First-principles data

Nb$_{2}$Si$_{6}$Ti in C222, #21 / r2SCAN (remark: doubtful: it includes the strain energy of another functional's geometry) / enthalpy of formation -0.54 eV per atom
AgSb$_{3}$Zr$_{5}$ in P6$_{3}$/mcm, #193, +1.6% uniaxial strain along [11-20] / PET-OMat-S (machine-learned potential) / volume per atom 21.8 Å^3/atom
B$_{2}$NP in P3m1, #156 / r2SCAN+rVV10 / m$_{e}$* 0.41 mₑ
CFe$_{6}$Ga$_{2}$ in P4/mmm, #123 / PBEsol / volume per atom 11.0 Å^3/atom
ordered CuIn$_{0.5}$Al$_{0.5}$O$_{2}$ in P-3m1, #164, +2.4% uniaxial strain along [1-100] / MACE-MPA-0+D3(BJ) (machine-learned potential) / strain energy 2.778 meV/atom / axial stress under uniaxial loading (tensile positive) 3.092 GPa
ordered W$_{0.25}$Mo$_{0.75}$S$_{2}$ in Cmcm, #63 / LDA (remark: doubtful: it includes the strain energy of another functional's geometry) / E − E(Pmm2 ordering) -0.539 meV/atom
KO$_{12}$P$_{3}$Sn$_{4}$ in R3c, #161, -2.4% biaxial strain in the (0001) plane / SevenNet-l3i5 (machine-learned potential) (remark: doubtful: this method may have relaxed the cell to another structure than the given one) / strain energy 2.067 meV/atom / mean in-plane stress (negative in compression) -0.711 GPa
Sr2ZrHfO6 in P4/mmm / AM05 / volume per atom 14.0 Å^3/atom